AgCuZrSe3 [Cmcm] by r2SCAN meta-GGA -> energy offset between the first and second valence bands 0.17 eV
Sn5AsSe4 [#87] by r2SCAN+rVV10 -> worst-axis resistivity scaling figure of merit ρ_0 × λ 27.9 ×10⁻¹⁶ Ω m²